{"formula": "ordered Hf0.5Zr0.5O2", "sg": "Pc", "case": "La–La complex (La_{Zr}–La_{Zr}), polar orthorhombic phase, Hf and Zr in alternate (001) planes, charge -1, spin 1/2, about C1 symmetry, nucleus: Hf with 7 O at 2.00 to 2.36 Å, 2.08 Å from the atom with the most spin", "xc": "HSE06", "remark": "this charge is never the stable one", "net spin within the atom's Voronoi cell [electrons]": -0.011, "s-projected spin magnetization within the atom's PAW sphere [electrons]": -0.001, "p contribution to the site's PAW-sphere spin magnetisation [electrons]": -0.001, "d-projected spin magnetization within the atom's PAW sphere [electrons]": -0.011}
{"formula": "the reaction TiF4(g) + 1/2 H2(g) + NH3(g) → TiN(s) + 4 HF(g)", "xc": "optB88-vdW//rev-vdW-DF2", "remark": "this method missed its lab check, putting depositions too far uphill", "ZPE-uncorrected reaction energy (electronic energies only) [eV]": 2.89, "reaction free energy ΔG(T = 200 °C, pi = 1 bar for each gas) [eV]": 2.02, "reaction free energy ΔG(T = 300 °C, pi = 1 bar for each gas) [eV]": 1.85, "reaction free energy ΔG(T = 400 °C, pi = 1 bar for each gas) [eV]": 1.67}
{"formula": "the reaction N2* → 2 N* on Al/Cu-terminated θ-CuAl2(101)", "xc": "harmonic transition-state theory on RPBE//rev-vdW-DF2", "200 °C forward rate constant, log10(k/s⁻¹)": -5.0, "300 °C forward rate constant, log10(k/s⁻¹)": -2.6, "400 °C forward rate constant, log10(k/s⁻¹)": -0.9, "log10 of the fraction of gas-phase collisions with the surface that lead to reaction at 300 °C": -16.0}
{"formula": "α-quartz silicon(IV) oxide", "sg": "P3221", "case": "K–Mg complex (K_{i}–Mg_{Si}), charge 0, spin 1/2, about C1 symmetry, nucleus: Si with 4 O at 1.59 to 1.66 Å, 3.65 Å from the atom with the most spin", "xc": "DD-PBE0 on HSE06 geometries", "remark": "HSE06, which gave the structure, may spread the hole too far; the isotropic part lacks core polarization", "isotropic hyperfine constant a(²⁹Si) [MHz]": 4.58, "²⁹Si anisotropic HFCC A_aniso (A∥ = A_iso + 2A_aniso) [MHz]": -1.82}
{"formula": "fluorinated α-Al2O3(0001), with 15.3 bridging F per nm²", "case": "recoil ejection of F from the surface, kick 25° from the outward normal at a random open azimuth to the F atom, which has 2 F-Al bonds to the surface and is outermost, 1.37 nm² cell at 0 K, one trajectory after a recoil of 9.549 eV", "xc": "r2SCAN molecular dynamics", "elevation of F relative to its starting height at an elapsed time of 6.6 fs [Å]": 0.57, "elevation of F relative to its starting height at an elapsed time of 13.12 fs [Å]": 1.06, "elevation of F relative to its starting height at an elapsed time of 20.9 fs [Å]": 1.55, "elevation of F relative to its starting height at an elapsed time of 30.24 fs [Å]": 2.04, "elevation of F relative to its starting height at an elapsed time of 41.29 fs [Å]": 2.54, "elevation of F relative to its starting height at an elapsed time of 53.9 fs [Å]": 3.04}
{"formula": "diffusion of the pair of substitutional Cl and a vacancy on Ru sites in bulk CsCl-type RuAl", "xc": "r2SCAN", "remark": "not checked against measurements", "activation energy for migration [eV]": 2.29}
{"formula": "BN", "sg": "F-43m", "case": "Ti on B's site, net spin 0 μB at charge +1 and 1 μB at charge 0", "xc": "HSE06", "remark": "from an extrapolated curve; such barriers missed their lab check, and real ones can be far lower", "Eb,n (classical, CC diagram, q = +1 before capture) [eV]": 1.84}
{"formula": "zinc blende ZnO co-doped with 16.7% Na and 16.7% B on the cation sites", "case": "zero pressure, one Zn32Na8B8O48 SQS", "xc": "LDA", "remark": "not checked against measurements", "total energy difference with respect to the wurtzite phase [meV per formula unit]": 1.9}
{"formula": "Ti", "sg": "P63/mmc", "case": "interstitial Fe", "xc": "PBEsol on r2SCAN geometries", "remark": "not checked against measurements", "Fe defect formation energy (reference: elemental bulk Fe) [eV]": 0.97}
{"formula": "the reactant complex of the gas-phase ligand exchange RuF5 + GeH4 → RuHF4 + GeH3F", "case": "quartet", "xc": "PBE0-D3(BJ)//ωB97X-D3(BJ)", "remark": "not checked against measurements", "enthalpy change from the free reactants at 298 K [kJ/mol]": -73.5}
{"formula": "elementary step CF3C(O)2CHC(CF3)O* + O* → CF3C(O)2CC(CF3)O* + OH* on Ir(100)", "xc": "r2SCAN+rVV10//rev-vdW-DF2", "remark": "not checked against measurements", "reaction energy with each species adsorbed separately [eV]": -0.36}
{"formula": "Si0.75Ge0.25(001)/SiO2 heterostructure with the Si0.75Ge0.25 epitaxially strained to Si", "case": "Ge atom (bonded to 3 Si at 2.34 to 2.38 Å and 1 Ge at 2.42 Å; 2.4 Å from the defect's centre; 4.8 Å into the Si0.75Ge0.25 from the interface) at a Si vacancy (charge -1; spin moment 1 μB; 3.4 Å into the Si0.75Ge0.25 from the interface) in a stack", "xc": "PBEsol ΔSCF on HSE06 geometries", "remark": "atoms' shifts narrowly missed their lab check; one small model of the interface; the alloy is an ordered stand-in; atoms move off their sites; a bond of the stack has broken; the defect has rebonded away from its first site", "initial-state Ge 2p CLS vs. the mean line of the defect-free Si0.75Ge0.25 interior [eV]": -0.42, "core-hole screening term in the germanium 2p photoemission shift from the mean line inside the Si0.75Ge0.25 before the defect is introduced [eV]": -0.01}